[HSE06] Ti4SiC2 (Cmcm, #63): ΔE_f = -0.93 eV atom⁻¹
[BLYP] SnPb3SeTe3 (R3m, #160), As(Te) (site 1 of 3), 1 in 12 (remark: doubtful: the cells may differ in a second way, such as a distortion that only some of them made, so their differences needn't come from the stated change): theoretical largest gap near E_F = 0.479 eV
[TASK] thallium pentaphosphide (TlP5) (Pmc2_1, #26), Si(P) (site 4 of 8), 1 in 20 (remark: doubtful): total spin magnetic moment of the cell = 0.331 μB, largest local magnetic moment (spin contribution) = 0.091 μB
[HSE06] Ti5Se4 (I4/m, #87), Sr(Ti) (12-fold site), 1 in 15: electronic density of states near the Fermi level (within about 0.4 eV) = 0.535 states/eV per atom
[r²SCAN] Au2Ca3SrP2 (Cm, #8): K_0 = 38 GPa
[PET-OMat-S (machine-learned potential)] AlAu6Pd2 (C2/m, #12): Voigt–Reuss–Hill shear modulus = 20.06 GPa, polycrystalline Young's modulus (Hill) = 57.36 GPa, Poisson's ratio ν_H in the Hill approximation = 0.430, speed of sound (longitudinal, polycrystalline) = 3.245 km s⁻¹, S-wave velocity of the polycrystalline material = 1.139 km s⁻¹, θ_D from the mean sound velocity = 150.0 K
[HISS] Ca5Au4Ge (P4/mmm), (110) surface, 5.0 Å film (remark: doubtful): work function Φ = 2.68 eV
[PBEsol] Zn2TiO4 (P4322), P substituting for O (next to 1 Ti and 3 Zn), 1 in 16: ΔE_sub = 5.56 eV
[r²SCAN] LaInO (P4/nmm): unit cell dimension a = 4.093 Å, c lattice constant = 8.572 Å
[r²SCAN] AuIrTi4 (P4/mmm, #123), (110) slab, 8.6 Å film: mean nearest-neighbor separation = 2.668 Å, slab thickness between the outermost nuclei = 6.526 Å, shortest interatomic distance = 2.567 Å
[HSE06] tetragonal scheelite bismuth orthovanadate: theoretical largest gap near E_F = 3.224 eV, theoretical gap between the highest occupied and lowest unoccupied levels = 3.224 eV
[PBEsol] In4RhIr3 (I4/mmm, #139), neutral N(i), 32-atom cell, from the pure elements: formation energy E_f = 3.05 eV
[r²SCAN+rVV10] Pd2Pt9V (P4/mmm, #123), Ni(Pt) (site 4 of 4), 1 in 36: electronic density of states near the Fermi level (within about 0.4 eV) = 1.232 states/eV per atom
[PET-OMat-S (machine-learned potential)] Nb4Zr3N7 (Cm, #8), neutral v(Zr) (site 1 of 3), 42-atom cell, from the pure elements: formation energy E_f = 2.37 eV
[HSE06] TiSiC2 (Pmc2_1, #26), (010) slab, 11.9 Å film: ionization potential (IP) = 3.96 eV
[LDA] Sn3In2AlIr4 (P2/m, #10): theoretical VBM–CBM gap = 0.00 eV
[HSE06] Tl2GeS3 (P-1, #2): theoretical largest gap near E_F = 2.181 eV, theoretical gap between the highest occupied and lowest unoccupied levels = 2.181 eV [measured: band gap 2.3 eV]
[HSE06] TlLu2F7 (Cmmm, #65), (100) slab, 3.4 Å film: theoretical VBM–CBM gap = 6.84 eV
[TASK] MgCuP (F-43m), (110) surface, 10.2 Å film: ionization potential (IP) = 3.52 eV
[HSE06] tetragonal YC2 (I4/mmm), Gd substituting for Y, 1 in 8: electronic density of states near the Fermi level (within about 0.4 eV) = 0.221 states/eV per atom, spin polarization near the Fermi level = -0.07 %, total spin magnetic moment of the cell = 7.065 μB, largest local magnetic moment (spin contribution) = 7.007 μB
[SOGGA11-X] Ba3HfFe2O9 (P-3m1): largest local magnetic moment (spin contribution) = 3.966 μB
[r²SCAN+D4] zinc metasilicate (ZnSiO3) (Ibam, #72), Se(O) (site 1 of 3), 1 in 24: ΔE_sub = 3.35 eV
[r²SCAN+D3(BJ)-ATM] magnesium ditantalate (MgTa2O6) (P4_2/mnm, #136), Ru(Ta), 1 in 8: total spin magnetic moment of the cell = 3 μB, largest local magnetic moment (spin contribution) = 1.766 μB
[PBEsol] Sn2La2Sr (P4/mbm, #127), Pb(Sn), 1 in 12: ΔE_sub = 0.32 eV
[PET-MAD-S 1.6 (machine-learned potential)] Pd2AsTe (P-6m2, #187), (11-20) slab, 4.0 Å film: specific surface energy = 0.49 J/m^2
[r²SCAN] Rh5Ta4 (I4/mmm, #139), (100) slab, 16.8 Å film: mean nearest-neighbor separation = 2.615 Å, slab thickness between the outermost nuclei = 15.72 Å, shortest interatomic distance = 2.512 Å
[PBEsol] ZnInScN (Cmcm, #63): ΔE_f = -0.68 eV atom⁻¹
[r²SCAN] Ta2Zr3C5 (C2/m, #12), (100) slab, 18.7 Å film: theoretical VBM–CBM gap = 0.00 eV
[PBEsol] CaZnTeO5 (C2/c): orientationally averaged effective hole mass (harmonic average) = 1.912 m_e
[HISS] Cu2La4O (I4/mmm, #139), (100) slab, 7.4 Å film: work function Φ = 2.60 eV
[HSE06] Hf6ZrTi2 (P6/mmm), (11-20) surface, 9.7 Å film: work function Φ = 4.36 eV
[PBEsol] Zn3Ca5 (Fmmm, #69), Mg(Zn) (site 2 of 3), 1 in 12: electronic density of states near the Fermi level (within about 0.4 eV) = 0.903 states/eV per atom